DFT results

r2SCAN run on low-density amorphous InGaZnO₄ (5.24 g/cm³), Ga atom (bonded to 4 O; 3.58 Å from the defect) at interstitial H (charge -1; as a hydroxyl; nearest metals Zn at 2.7 Å, In at 2.7 Å, Ga at 3.0 Å, Ga at 3.1 Å and In at 3.2 Å) (remark: not checked against measurements; a learned potential made the glass; metals trap two of the electrons, and in HSE06 such forms are almost never as stable as charge +1; includes a lasting rearrangement of the glass; without the cell's charged background, about 0.2 eV higher per unit of positive charge; with the core hole its sign may differ) finished: initial-state Ga 1s binding-energy shift (relative to its element's mean in the defect-free film) = -0.11 eV, initial-state Ga 1s binding-energy shift (relative to the same atom without the defect) = -0.03 eV